Computed values

BaPbSn2O6 (Cm) / MACE-MPA-0+D3(BJ) (machine-learned potential) / wavenumber of the lowest-lying optical phonon at the Brillouin zone centre (negative if imaginary) -39.63 cm⁻¹
MgZn2S2Se (P3m1) / PBE / wavenumber of the lowest-lying optical phonon at the Brillouin zone centre (negative if imaginary) 58.28 cm⁻¹ / mean high-frequency relative permittivity 5.636 / mean long-wavelength refractive index 2.374